First-principles data

Within RPBE ΔSCF on r2SCAN+rVV10 geometries, a surface Ir atom (bonded to 9 Ir, and to C and Ru of the adsorbate; 0.2 Å above the adsorbate-free surface's top heavy atom; one of 2 alike) beside intact adsorbed RuCp2 on pristine iridium (111) substrate (at a coverage of 0.98/nm²) (remark: its lab check passed, but had no case like this; partly dissociated, with a bond stretched by over 18%; at best metastable, as a reacted form is lower) is found to have a core-level Ir 4f7/2 binding energy (from the Fermi level, calibrated to one measured line) of 60.51 eV and a core-level Ir 4f7/2 binding-energy shift (relative to the substrate's own line) of -0.30 eV.